Relaxed structures from a DFT study of interstitial H in amorphous In-Ga-Mg oxide (In:Ga:Mg = 1:1:1)

They can include metastable forms and reference structures, such as a clean host or a free molecule. Learned potentials proposed many of the starting structures, and made any amorphous part.

A periodic cell (Ga22HIn22Mg22O88, charge +1), relaxed in r2SCAN:
155
Lattice="12.5103 0 0 0 12.5103 0 0 0 12.5103" pbc="T T T"
O 7.011 7.205 0.049
O 2.536 12.305 0.104
O 2.333 2.889 0.327
Ga 12.066 2.909 0.37
O 10.218 2.793 0.452
O 10.101 8.729 0.451
Ga 9.053 10.261 0.545
Mg 6.844 2.195 0.579
O 5.798 0.378 0.742
O 7.34 4.296 0.706
O 0.111 4.572 0.874
Mg 9.336 1.074 0.976
O 10.062 6.014 0.954
O 9.888 11.758 1.141
In 3.134 7.947 1.173
O 5.087 8.677 1.248
In 5.843 10.784 1.18
O 5.122 2.93 1.316
O 0.022 7.878 1.457
O 7.628 9.88 1.707
In 9.263 4.21 1.769
Mg 1.394 0.024 1.882
O 0.133 1.818 1.872
Mg 6.856 7.959 1.871
O 2.384 9.634 2.017
O 8.098 2.079 2.084
O 2.49 6.304 2.089
In 4.549 1.085 2.24
Mg 1.745 3.033 2.194
O 0.152 11.129 2.23
In 6.062 4.703 2.298
Mg 0.46 5.921 2.313
Mg 10.475 7.673 2.339
Ga 10.951 11.351 2.599
Mg 0.576 9.297 2.805
O 4.731 11.434 2.848
O 2.651 1.338 2.899
O 6.024 6.672 3.114
O 8.548 7.742 3.072
O 10.586 3.465 3.353
O 10.489 9.71 3.384
Ga 3.304 10.35 3.402
Ga 11.618 1.943 3.457
O 7.903 4.603 3.472
O 10.608 0.388 3.607
O 1.52 4.447 3.604
O 4.434 4.392 3.555
O 11.713 6.712 3.598
Ga 7.477 1.523 3.669
Ga 3.025 5.579 3.677
O 7.662 12.173 3.731
O 5.658 1.829 3.937
Mg 8.422 9.599 3.934
Ga 7.858 6.387 4.107
O 2.066 11.503 4.162
Mg 6.005 11.42 4.38
O 3.86 9.227 4.695
O 0.209 1.952 4.944
Ga 4.882 3.227 4.888
O 0.825 9.098 4.858
In 9.42 3.846 5.047
In 5.294 7.708 4.989
O 6.645 9.713 5.047
In 2.847 0.698 5.051
O 8.462 2.029 5.129
O 3.286 6.585 5.142
In 9.2 12.409 5.162
O 9.409 5.917 5.254
Ga 11.239 6.359 5.274
Mg 11.223 9.443 5.27
O 3.213 2.654 5.521
In 1.207 3.703 5.534
O 4.6 12.072 5.6
O 6.988 6.798 5.661
Ga 1.202 10.812 5.701
O 9.316 10.382 5.833
O 11.924 4.76 6.013
In 2.283 8.098 6.205
O 11.962 11.072 6.189
O 5.522 3.824 6.445
O 11.118 7.818 6.388
Mg 4.406 10.12 6.429
O 1.577 0.113 6.645
Mg 12.228 0.894 6.565
O 7.4 0.132 6.692
O 10.271 0.538 6.828
Mg 8.573 6.85 6.859
O 2.465 10.141 6.942
Mg 7.542 10.332 6.899
O 4.554 8.171 7.032
Ga 5.604 0.188 7.071
O 9.595 3.569 7.141
O 2.19 4.284 7.281
Mg 3.794 3.141 7.441
In 8.702 1.72 7.589
Ga 11.3 4.042 7.67
In 10.472 11.077 7.692
O 7.912 8.521 7.789
O 5.631 10.899 7.759
O 4.486 1.321 7.918
O 12.086 2.36 8.022
Ga 6.423 4.169 8.01
O 1.233 7.344 7.979
O 7.22 5.811 8.205
O 9.91 6.098 8.168
In 6.048 7.684 8.343
Ga 1.515 5.5 8.402
In 11.547 7.356 8.436
In 2.25 11.722 8.448
O 7.138 2.594 8.648
O 8.616 11.136 8.682
O 12.258 5.197 8.796
O 4.795 4.009 9.031
O 10.962 9.333 9.079
O 11.633 11.947 9.282
O 1.388 0.775 9.533
Mg 5.451 1.91 9.514
Ga 8.698 5.849 9.483
Ga 11.976 1.292 9.566
O 9.812 1.492 9.61
Ga 5.472 10.929 9.612
In 8.613 9.261 9.687
O 1.482 9.942 9.659
O 2.486 5.916 9.908
O 6.291 9.279 9.886
O 3.701 11.515 9.923
Ga 12.225 10.38 10.05
O 6.226 0.063 10.122
H 11.425 4.674 10.06
Ga 4.195 5.378 10.127
O 5.395 6.779 10.165
Mg 1.707 7.795 10.166
In 8.338 12.475 10.354
O 8.935 7.386 10.461
O 8 4.602 10.595
O 10.807 4.564 10.827
In 9.316 3.04 10.965
O 12.355 7.383 11.049
O 4.212 1.921 11.108
In 2 1.43 11.35
O 12.412 1.955 11.329
O 8.506 10.617 11.355
In 2.513 10.491 11.537
Mg 4.728 0.054 11.586
O 3.021 8.409 11.63
In 5.431 8.393 11.607
Mg 6.636 5.434 11.748
O 4.933 10.561 11.84
O 8.181 1.441 11.855
O 4.686 4.895 11.854
O 0.061 10.259 11.851
Mg 11.646 5.758 12.149
Ga 4.04 3.293 12.38
Mg 8.953 7.187 12.364
Ga 11.954 8.633 12.406

A periodic cell (Ga22HIn22Mg22O88, charge +1), relaxed in HSE06:
155
Lattice="12.5103 0 0 0 12.5103 0 0 0 12.5103" pbc="T T T"
O 6.999 7.194 0.049
O 2.51 12.288 0.081
O 2.347 2.88 0.321
O 10.213 2.787 0.45
Ga 12.06 2.905 0.364
O 10.09 8.727 0.467
Ga 9.053 10.266 0.544
Mg 6.844 2.189 0.588
O 5.78 0.375 0.744
O 7.34 4.285 0.722
O 0.109 4.565 0.87
O 10.051 6.002 0.943
Mg 9.325 1.072 0.967
In 3.124 7.968 1.177
O 5.079 8.668 1.226
In 5.819 10.783 1.172
O 9.876 11.76 1.166
O 5.122 2.932 1.313
O 0.011 7.907 1.499
O 7.602 9.885 1.662
In 9.27 4.205 1.766
Mg 1.387 0.029 1.858
O 0.128 1.823 1.876
Mg 6.854 7.968 1.865
O 2.39 9.635 2.047
O 8.093 2.06 2.087
O 2.489 6.323 2.081
In 4.556 1.092 2.245
Mg 1.748 3.02 2.185
In 6.075 4.704 2.306
Mg 0.462 5.927 2.296
Mg 10.482 7.672 2.342
O 0.15 11.153 2.254
Ga 10.946 11.359 2.618
Mg 0.584 9.324 2.818
O 4.737 11.433 2.844
O 2.658 1.319 2.89
O 6.037 6.676 3.106
O 8.552 7.753 3.074
O 10.564 3.445 3.357
O 10.493 9.72 3.407
Ga 3.311 10.36 3.417
Ga 11.613 1.937 3.464
O 7.913 4.614 3.458
O 10.613 0.382 3.642
O 1.547 4.442 3.592
O 4.448 4.413 3.555
O 11.689 6.658 3.576
Ga 7.472 1.519 3.673
Ga 3.032 5.591 3.659
O 7.656 12.179 3.764
O 5.657 1.852 3.925
Mg 8.449 9.582 3.977
Ga 7.859 6.393 4.097
O 2.082 11.501 4.191
Mg 6.009 11.385 4.371
O 3.9 9.246 4.698
Ga 4.873 3.235 4.882
O 0.841 9.101 4.868
O 0.202 1.966 4.951
In 9.405 3.842 5.04
In 5.3 7.711 4.992
In 2.861 0.689 5.063
O 8.449 2.038 5.128
O 3.287 6.616 5.113
O 6.676 9.703 5.051
In 9.188 12.42 5.185
O 9.396 5.903 5.262
Ga 11.224 6.334 5.253
Mg 11.236 9.454 5.278
O 3.211 2.645 5.508
In 1.215 3.705 5.51
O 6.984 6.795 5.646
O 4.623 12.08 5.592
Ga 1.21 10.809 5.715
O 9.327 10.397 5.849
O 11.942 4.756 6.004
In 2.293 8.101 6.205
O 11.975 11.061 6.219
O 11.125 7.808 6.341
O 5.503 3.844 6.435
Mg 4.411 10.123 6.435
Mg 12.234 0.89 6.562
O 1.587 0.107 6.653
O 7.424 0.162 6.727
O 10.274 0.545 6.832
Mg 8.542 6.846 6.859
O 2.474 10.136 6.949
Mg 7.554 10.326 6.903
O 4.562 8.173 7.025
Ga 5.625 0.195 7.061
O 9.626 3.563 7.126
O 2.172 4.278 7.268
Mg 3.788 3.146 7.432
In 8.713 1.74 7.606
Ga 11.333 4.006 7.647
O 5.648 10.906 7.746
In 10.476 11.095 7.699
O 7.892 8.521 7.798
O 4.512 1.337 7.898
O 1.22 7.332 7.949
O 12.096 2.334 8.036
Ga 6.395 4.182 8.002
O 7.189 5.823 8.22
O 9.876 6.153 8.177
Ga 1.499 5.497 8.389
In 11.543 7.36 8.36
In 6.034 7.705 8.354
In 2.236 11.705 8.454
O 7.136 2.625 8.639
O 8.631 11.126 8.687
O 12.235 5.201 8.767
O 4.773 4.025 9.018
O 10.98 9.318 9.057
O 11.628 11.94 9.299
O 1.402 0.759 9.545
Mg 5.456 1.913 9.501
Ga 8.67 5.885 9.483
Ga 12.006 1.272 9.577
O 9.777 1.49 9.611
Ga 5.48 10.935 9.594
In 8.616 9.266 9.682
O 1.476 9.951 9.668
O 2.464 5.907 9.897
O 6.291 9.292 9.898
O 3.711 11.505 9.897
O 6.236 0.06 10.116
H 11.432 4.653 10.055
Ga 4.181 5.387 10.121
O 5.337 6.818 10.15
Ga 12.214 10.364 10.056
Mg 1.679 7.762 10.224
In 8.342 12.474 10.355
O 8.902 7.408 10.477
O 8.03 4.625 10.611
O 10.853 4.503 10.838
In 9.311 3.039 10.964
O 4.215 1.914 11.098
O 12.363 7.361 11.113
O 12.425 1.931 11.338
O 8.551 10.629 11.343
In 2.01 1.423 11.354
In 2.532 10.492 11.508
Mg 4.746 0.055 11.573
O 2.996 8.419 11.648
In 5.435 8.392 11.607
O 4.699 4.878 11.827
Mg 6.648 5.414 11.768
O 0.035 10.239 11.847
O 4.915 10.563 11.841
O 8.175 1.444 11.852
Mg 11.633 5.739 12.147
Ga 4.052 3.284 12.371
Mg 8.944 7.191 12.375
Ga 11.947 8.626 12.435

A periodic cell (Ga22HIn22Mg22O88, charge -1), relaxed in r2SCAN:
155
Lattice="12.5103 0 0 0 12.5103 0 0 0 12.5103" pbc="T T T"
Mg 9.072 7.119 0.001
O 12.353 4.727 0.18
O 7.042 7.212 0.177
O 2.515 12.119 0.161
O 2.221 2.885 0.328
Ga 11.901 2.984 0.317
O 10.049 2.875 0.416
Ga 9.03 10.244 0.605
Mg 6.73 2.219 0.666
O 7.155 4.274 0.723
O 10.082 8.739 0.698
O 5.713 0.374 0.801
Mg 9.269 1.099 0.981
O 0.662 7.699 1.134
In 2.905 7.892 1.067
O 9.859 11.794 1.139
O 4.97 8.724 1.243
In 5.786 10.775 1.226
O 4.958 2.921 1.414
O 9.839 6.059 1.526
Mg 11.922 6.046 1.606
O 12.481 2.036 1.848
O 3.403 6.061 1.796
O 7.576 9.935 1.765
In 9.017 4.167 1.91
Mg 6.742 8.031 1.972
O 8.059 2.105 2.13
O 2.406 9.657 2.113
Mg 1.67 11.827 2.062
Mg 1.74 2.78 2.206
In 5.812 4.862 2.221
In 4.553 1.059 2.35
O 0.056 10.844 2.3
Mg 10.022 7.96 2.568
Ga 10.897 11.332 2.596
Mg 0.532 8.973 2.821
O 2.593 1.121 2.879
O 4.779 11.408 2.981
O 5.932 6.726 3.193
O 10.524 3.516 3.369
O 1.546 4.305 3.421
Ga 2.951 5.479 3.441
O 11.695 7.189 3.364
O 8.267 7.901 3.367
Ga 11.578 2.009 3.456
O 7.622 4.58 3.493
O 10.213 9.852 3.505
Ga 3.435 10.204 3.511
O 10.69 0.389 3.621
O 4.479 4.44 3.747
Ga 7.58 1.704 3.81
O 7.757 12.323 3.813
O 5.71 1.751 4.041
Mg 8.212 9.746 4.148
Ga 7.743 6.314 4.164
O 2.134 11.405 4.183
Mg 6.063 11.736 4.533
O 3.914 9.003 4.738
Ga 4.916 3.183 4.943
O 0.805 9.109 4.86
O 0.091 2.064 5.016
O 3 6.446 5.012
Ga 11.27 6.549 5.047
In 2.832 0.652 5.08
In 5.051 7.207 5.074
O 8.648 2.161 5.229
O 9.429 5.969 5.152
In 9.309 12.465 5.189
In 9.886 3.922 5.316
Mg 11.136 9.561 5.284
O 6.558 10.027 5.292
In 1.176 3.832 5.423
O 3.214 2.604 5.495
O 11.912 4.939 5.708
Ga 1.195 10.798 5.734
O 4.554 12.103 5.708
O 6.905 6.694 5.762
O 9.295 10.474 5.955
In 2.277 8.133 6.092
O 11.126 7.89 6.29
O 11.969 11.072 6.265
Mg 4.653 9.982 6.351
O 5.517 3.73 6.535
O 1.544 0.139 6.67
O 7.307 0.233 6.749
Mg 12.235 1.012 6.676
O 10.292 0.571 6.909
Mg 8.592 6.822 6.868
O 2.575 10.165 6.876
Mg 7.526 10.409 7.034
O 4.542 7.98 7.066
Ga 5.53 0.15 7.224
O 2.183 4.231 7.199
Mg 3.764 3.079 7.443
O 9.706 3.565 7.356
In 8.658 1.727 7.635
O 1.304 7.343 7.789
O 7.926 8.498 7.788
In 10.428 11.105 7.763
O 5.586 10.868 7.872
O 4.34 1.25 8.046
Ga 6.43 4.152 8.086
O 7.313 5.743 8.24
O 9.961 6.21 8.165
O 12.081 2.29 8.287
Ga 1.613 5.536 8.257
In 11.637 7.404 8.316
In 6.112 7.586 8.362
In 2.372 11.746 8.411
Ga 11.153 3.921 8.451
O 7.102 2.571 8.741
O 8.549 11.082 8.733
O 12.437 5.211 8.861
O 4.762 3.957 9.044
O 10.895 9.318 9.007
O 1.451 9.967 9.507
O 11.481 11.854 9.473
Mg 5.383 1.908 9.588
Ga 8.879 5.726 9.568
O 1.343 0.555 9.7
Ga 11.95 1.125 9.72
O 9.649 1.391 9.661
O 2.596 5.992 9.742
In 8.638 9.156 9.714
Ga 5.49 10.847 9.741
Mg 1.909 7.907 9.829
O 6.323 9.175 9.893
Ga 12.19 10.241 10.025
O 3.689 11.436 9.991
O 6.181 0.059 10.125
Ga 4.227 5.349 10.132
O 10.449 4.371 10.166
O 5.467 6.71 10.236
O 0.068 7.447 10.422
In 8.277 12.398 10.414
O 7.856 4.612 10.626
O 8.98 7.297 10.572
Mg 12.027 5.507 10.885
In 9.063 2.975 10.963
O 4.127 1.861 11.181
O 12.322 1.844 11.417
In 2.379 10.433 11.436
O 8.54 10.535 11.382
In 1.912 1.308 11.505
O 3.074 8.439 11.503
Mg 4.702 0.009 11.616
In 5.461 8.373 11.67
O 4.651 4.814 11.838
Mg 6.589 5.494 11.768
O 0.07 9.952 11.797
O 5.147 10.563 11.782
O 8.03 1.38 11.933
H 11.152 6.853 12.219
Ga 12.059 8.207 12.188
Ga 3.944 3.269 12.419

A periodic cell (Ga22HIn22Mg22O88, charge -1), relaxed in HSE06:
155
Lattice="12.5103 0 0 0 12.5103 0 0 0 12.5103" pbc="T T T"
O 12.345 4.726 0.167
O 7.035 7.208 0.166
O 2.494 12.086 0.168
Ga 11.914 2.98 0.313
O 2.258 2.876 0.365
O 10.063 2.855 0.405
Ga 9.032 10.248 0.589
Mg 6.746 2.208 0.677
O 7.171 4.272 0.731
O 10.089 8.74 0.685
O 5.709 0.36 0.818
Mg 9.264 1.091 0.986
O 0.626 7.732 1.123
In 2.875 7.92 1.057
O 4.959 8.721 1.221
In 5.774 10.763 1.225
O 9.854 11.787 1.16
O 4.99 2.909 1.415
O 9.836 6.053 1.515
Mg 11.912 6.068 1.573
O 7.565 9.92 1.707
O 3.312 6.108 1.799
O 12.485 2.052 1.859
In 9.04 4.157 1.903
Mg 6.735 8.024 1.959
O 8.07 2.11 2.139
O 2.401 9.655 2.139
Mg 1.676 11.795 2.073
Mg 1.751 2.765 2.235
In 5.863 4.829 2.252
O 0.049 10.846 2.326
In 4.569 1.059 2.362
Mg 10.024 7.965 2.559
Ga 10.888 11.328 2.617
Mg 0.522 8.973 2.833
O 2.616 1.1 2.887
O 4.783 11.391 2.979
O 5.936 6.711 3.181
O 10.508 3.496 3.377
O 1.564 4.289 3.448
Ga 2.942 5.493 3.438
O 11.687 7.189 3.358
O 8.268 7.9 3.356
Ga 11.569 1.998 3.459
O 7.65 4.587 3.486
O 10.219 9.838 3.522
Ga 3.436 10.2 3.528
O 10.681 0.381 3.64
O 4.461 4.434 3.706
Ga 7.571 1.73 3.821
O 7.739 12.357 3.828
O 5.704 1.797 4.034
Ga 7.757 6.316 4.159
Mg 8.249 9.695 4.223
O 2.142 11.402 4.203
Mg 6.073 11.695 4.519
O 3.938 9.006 4.746
Ga 4.873 3.201 4.936
O 0.826 9.099 4.877
O 0.077 2.06 5.02
O 3.029 6.461 5.009
Ga 11.263 6.552 5.04
In 2.847 0.635 5.096
In 5.061 7.208 5.068
O 8.634 2.187 5.239
O 9.427 5.968 5.161
In 9.279 12.479 5.199
In 9.896 3.927 5.321
Mg 11.146 9.567 5.303
O 6.584 10.016 5.304
In 1.152 3.821 5.424
O 3.195 2.588 5.493
O 11.905 4.939 5.674
O 6.91 6.699 5.743
Ga 1.203 10.785 5.745
O 4.578 12.105 5.694
O 9.303 10.486 5.958
In 2.297 8.126 6.103
O 11.139 7.887 6.286
O 11.979 11.072 6.278
Mg 4.673 9.971 6.358
O 5.449 3.804 6.513
O 1.556 0.126 6.684
Mg 12.227 0.983 6.658
O 7.323 0.238 6.762
O 10.28 0.579 6.896
Mg 8.569 6.815 6.879
O 2.588 10.157 6.88
Mg 7.534 10.415 7.048
O 4.561 7.979 7.063
Ga 5.546 0.154 7.213
O 2.152 4.23 7.191
Mg 3.739 3.088 7.436
O 9.744 3.556 7.352
In 8.644 1.75 7.637
O 1.299 7.335 7.782
O 7.912 8.497 7.792
In 10.426 11.14 7.765
O 5.592 10.877 7.869
O 4.348 1.256 8.019
Ga 6.376 4.177 8.062
O 7.282 5.752 8.247
O 9.937 6.241 8.18
O 12.102 2.258 8.296
Ga 1.595 5.532 8.261
In 11.623 7.411 8.31
In 6.104 7.598 8.377
In 2.397 11.726 8.406
Ga 11.164 3.877 8.477
O 7.047 2.597 8.676
O 8.56 11.071 8.732
O 12.42 5.198 8.857
O 4.724 3.973 9.04
O 10.897 9.343 8.984
O 1.447 9.977 9.5
O 11.528 11.888 9.45
O 9.517 1.402 9.624
Mg 5.367 1.917 9.567
Ga 8.863 5.731 9.571
O 1.449 0.557 9.732
Ga 12.127 1.106 9.719
O 2.571 5.99 9.748
In 8.645 9.156 9.703
Ga 5.496 10.843 9.736
Mg 1.88 7.902 9.841
O 6.326 9.175 9.896
Ga 12.184 10.25 10.004
O 3.7 11.41 9.984
O 6.18 0.062 10.111
Ga 4.206 5.358 10.141
O 10.444 4.348 10.167
O 5.431 6.729 10.236
O 0.032 7.456 10.403
In 8.261 12.397 10.407
O 7.862 4.608 10.633
O 8.965 7.305 10.571
Mg 12.005 5.513 10.878
In 9.052 2.964 10.965
O 4.144 1.854 11.197
O 12.384 1.84 11.421
In 2.368 10.441 11.412
O 8.584 10.546 11.359
O 3.045 8.461 11.508
Mg 4.752 0.009 11.608
In 1.963 1.299 11.562
In 5.467 8.375 11.67
O 4.655 4.809 11.831
Mg 6.59 5.484 11.777
O 0.052 9.961 11.77
O 5.178 10.567 11.777
O 8.03 1.369 11.947
H 11.136 6.847 12.196
Ga 12.023 8.232 12.187
Ga 3.971 3.267 12.434
Mg 9.063 7.12 12.508

A periodic cell (Ga22In22Mg22O88), relaxed in r2SCAN:
154
Lattice="12.5103 0 0 0 12.5103 0 0 0 12.5103" pbc="T T T"
O 12.365 4.782 0.204
O 7.07 7.209 0.15
O 2.597 12.157 0.182
Ga 11.954 3.017 0.322
O 2.268 2.917 0.358
O 10.106 2.879 0.412
Ga 9.148 10.234 0.547
O 10.273 8.686 0.564
Mg 6.799 2.214 0.661
O 7.222 4.292 0.725
O 5.787 0.374 0.811
Mg 9.332 1.091 0.999
In 2.946 7.942 1.101
O 9.94 11.773 1.126
O 0.569 7.768 1.198
In 5.884 10.78 1.221
O 5.024 8.74 1.252
O 5.032 2.92 1.411
O 9.98 6.094 1.409
O 7.685 9.873 1.649
Mg 12.06 6.006 1.733
O 0.02 2.064 1.847
O 3.293 6.105 1.821
In 9.1 4.193 1.878
Mg 6.781 8.014 1.955
O 8.123 2.129 2.127
O 2.435 9.672 2.142
Mg 1.72 11.851 2.073
Mg 1.789 2.804 2.24
In 4.608 1.057 2.349
In 5.892 4.816 2.258
O 0.106 10.861 2.324
Mg 10.118 7.923 2.544
Ga 10.947 11.348 2.616
O 2.651 1.141 2.893
Mg 0.585 9.006 2.895
O 4.845 11.401 2.969
O 5.968 6.711 3.181
O 8.337 7.878 3.314
Ga 11.611 2.035 3.448
O 10.587 3.571 3.362
O 1.529 4.343 3.448
O 11.738 7.142 3.426
O 7.712 4.595 3.48
Ga 2.946 5.513 3.479
O 10.288 9.813 3.47
Ga 3.492 10.222 3.522
O 10.695 0.422 3.593
O 4.472 4.451 3.724
Ga 7.596 1.734 3.794
O 7.774 12.353 3.786
O 5.732 1.808 4.04
Ga 7.78 6.326 4.162
Mg 8.303 9.687 4.2
O 2.185 11.418 4.192
Mg 6.116 11.713 4.526
O 3.953 9.018 4.75
O 0.851 9.117 4.916
O 0.119 2.073 5.006
Ga 4.909 3.216 4.953
In 2.88 0.672 5.084
O 3.023 6.466 5.06
Ga 11.286 6.537 5.101
In 5.072 7.218 5.068
O 8.664 2.181 5.216
O 9.447 5.978 5.171
In 9.312 12.496 5.179
In 9.889 3.927 5.307
Mg 11.197 9.575 5.283
O 6.62 10.01 5.286
O 3.211 2.634 5.515
In 1.182 3.842 5.455
O 6.927 6.713 5.746
O 4.608 12.114 5.696
O 11.915 4.933 5.792
Ga 1.246 10.824 5.75
O 9.341 10.485 5.922
In 2.328 8.155 6.177
O 12.008 11.11 6.245
O 11.135 7.915 6.297
Mg 4.697 9.994 6.357
O 5.499 3.785 6.541
O 1.585 0.165 6.675
O 7.351 0.24 6.742
Mg 12.26 1.023 6.659
O 10.314 0.6 6.887
Mg 8.583 6.803 6.877
O 2.627 10.2 6.896
Mg 7.571 10.415 7.032
O 4.561 7.994 7.071
Ga 5.575 0.165 7.216
O 2.191 4.275 7.231
O 9.707 3.589 7.354
Mg 3.765 3.105 7.463
In 8.676 1.752 7.638
In 10.471 11.14 7.738
O 7.958 8.496 7.787
O 1.291 7.399 7.895
O 5.636 10.881 7.872
O 4.36 1.248 8.04
Ga 6.42 4.18 8.096
O 9.973 6.195 8.151
O 12.123 2.357 8.262
Ga 1.623 5.573 8.294
O 7.316 5.766 8.258
In 11.612 7.429 8.299
Ga 11.164 3.982 8.421
In 6.124 7.611 8.378
In 2.455 11.796 8.406
O 7.093 2.592 8.72
O 8.605 11.08 8.711
O 12.429 5.305 8.89
O 10.98 9.349 9.022
O 4.752 3.991 9.064
O 11.546 11.931 9.413
O 1.495 9.951 9.535
O 9.647 1.415 9.629
Mg 5.404 1.915 9.588
Ga 8.907 5.719 9.572
O 1.418 0.59 9.71
Ga 12.058 1.19 9.692
In 8.701 9.15 9.691
Ga 5.545 10.86 9.743
O 2.536 5.987 9.841
O 6.386 9.187 9.907
Mg 1.81 7.891 9.997
Ga 12.256 10.346 10.009
O 3.746 11.46 9.992
O 6.234 0.069 10.13
O 10.476 4.377 10.164
Ga 4.205 5.374 10.164
O 5.442 6.741 10.238
In 8.333 12.405 10.395
O 7.884 4.617 10.634
O 9.099 7.293 10.566
O 12.431 7.447 10.792
Mg 12.067 5.465 10.901
In 9.1 2.974 10.963
O 4.176 1.877 11.2
O 8.675 10.532 11.335
O 12.394 1.918 11.393
In 2.447 10.486 11.433
In 1.97 1.337 11.532
Mg 4.761 0.025 11.632
O 3.06 8.467 11.557
In 5.483 8.387 11.672
Mg 6.597 5.483 11.77
O 0.146 10.176 11.806
O 5.187 10.57 11.786
O 8.101 1.363 11.943
O 4.671 4.844 11.863
Ga 12.09 8.503 12.332
Ga 3.992 3.285 12.439
Mg 9.047 7.101 12.485

A periodic cell (Ga22HIn22Mg22O88, charge +1), relaxed in r2SCAN:
155
Lattice="12.5103 0 0 0 12.5103 0 0 0 12.5103" pbc="T T T"
O 7.019 7.191 0.113
O 2.599 12.215 0.141
O 10.118 2.844 0.438
O 2.249 2.992 0.38
Ga 11.96 3.074 0.376
O 12.247 4.913 0.352
O 10.228 8.629 0.534
Ga 9.109 10.191 0.544
Mg 6.785 2.156 0.613
O 7.237 4.25 0.688
O 5.768 0.355 0.784
H 10.73 5.589 0.859
Mg 9.32 1.041 1.015
In 2.931 8.094 1.096
O 9.903 11.72 1.124
O 9.859 5.941 1.191
O 0.556 7.98 1.227
O 4.994 8.698 1.237
In 5.873 10.769 1.207
O 5.051 2.894 1.364
O 7.656 9.834 1.67
O 0.048 2.102 1.868
In 9.05 4.037 1.915
Mg 6.76 7.964 1.922
Mg 0.488 6.032 1.957
O 2.535 6.322 1.99
Mg 1.754 11.954 2.041
O 8.07 2.072 2.124
O 2.471 9.854 2.103
In 5.934 4.738 2.246
Mg 1.825 2.822 2.289
O 0.121 11.027 2.304
In 4.644 1.057 2.36
Mg 10.262 7.824 2.476
Ga 10.929 11.339 2.606
O 2.686 1.157 2.897
Mg 0.642 9.224 2.853
O 4.874 11.415 2.964
O 5.907 6.664 3.134
O 8.412 7.755 3.174
Ga 11.598 2.001 3.445
O 10.527 3.502 3.391
O 11.784 6.912 3.365
O 10.381 9.724 3.418
O 1.453 4.397 3.469
O 7.68 4.545 3.48
Ga 3.489 10.307 3.545
O 10.629 0.417 3.557
O 4.35 4.392 3.554
Ga 2.916 5.554 3.579
Ga 7.553 1.731 3.82
O 7.732 12.362 3.772
O 5.701 1.888 4.039
Ga 7.818 6.283 4.128
Mg 8.345 9.577 4.135
O 2.167 11.462 4.219
Mg 6.135 11.626 4.521
O 3.915 9.052 4.735
Ga 4.847 3.291 4.918
O 0.849 9.135 4.874
O 0.099 2.033 5.003
In 2.892 0.688 5.114
O 9.444 5.918 5.148
O 3.121 6.469 5.137
Ga 11.29 6.45 5.059
In 5.141 7.346 5.055
O 8.618 2.172 5.242
O 6.633 9.901 5.222
In 9.27 12.479 5.166
Mg 11.22 9.546 5.27
In 9.888 3.873 5.354
O 3.168 2.67 5.492
In 1.134 3.801 5.482
O 6.976 6.756 5.678
O 4.617 12.091 5.667
Ga 1.235 10.838 5.757
O 11.88 4.874 5.854
O 9.341 10.452 5.86
O 11.136 7.858 6.23
In 2.316 8.158 6.163
O 11.998 11.091 6.248
Mg 4.633 10.012 6.388
O 5.418 3.899 6.496
O 1.573 0.176 6.691
O 7.352 0.183 6.699
Mg 12.237 1.013 6.674
Mg 8.591 6.794 6.85
O 10.293 0.589 6.862
O 2.601 10.199 6.901
Mg 7.562 10.378 6.987
O 4.579 8.038 7.061
Ga 5.578 0.166 7.191
O 2.151 4.27 7.243
O 9.672 3.576 7.398
Mg 3.742 3.132 7.45
In 8.656 1.728 7.632
In 10.448 11.135 7.71
O 7.957 8.486 7.759
O 1.274 7.402 7.877
O 5.629 10.886 7.855
O 4.343 1.256 7.986
Ga 6.386 4.183 8.058
O 9.969 6.162 8.127
O 7.296 5.763 8.212
In 11.594 7.419 8.248
O 12.101 2.367 8.263
Ga 1.603 5.579 8.301
Ga 11.149 4.002 8.433
In 6.121 7.611 8.369
In 2.419 11.807 8.417
O 7.018 2.558 8.614
O 8.587 11.077 8.687
O 12.414 5.325 8.917
O 10.963 9.337 8.985
O 4.735 3.992 9.068
O 11.507 11.95 9.39
Ga 8.872 5.689 9.532
O 1.457 9.969 9.517
O 9.624 1.417 9.627
Mg 5.37 1.906 9.558
Ga 12.027 1.211 9.703
In 8.683 9.152 9.656
Ga 5.53 10.866 9.727
O 1.371 0.573 9.752
O 2.515 6.002 9.848
O 6.367 9.19 9.883
Mg 1.783 7.911 9.991
Ga 12.213 10.363 9.978
O 3.73 11.464 9.982
O 6.214 0.075 10.125
O 10.466 4.398 10.199
Ga 4.181 5.377 10.164
O 5.428 6.733 10.218
In 8.318 12.39 10.388
O 9.04 7.279 10.5
O 7.839 4.563 10.57
O 12.427 7.459 10.822
Mg 12.054 5.496 10.926
In 9.11 2.969 10.979
O 4.14 1.896 11.179
O 8.647 10.503 11.328
O 12.397 2.057 11.373
In 2.372 10.536 11.409
In 1.942 1.405 11.532
O 3.028 8.516 11.54
Mg 4.702 0.017 11.627
In 5.445 8.386 11.633
Mg 6.583 5.452 11.74
O 0.084 10.219 11.778
O 5.182 10.559 11.78
O 8.124 1.336 11.942
O 4.621 4.894 11.902
Ga 12.057 8.536 12.319
Ga 3.985 3.291 12.426
Mg 8.955 7.156 12.393
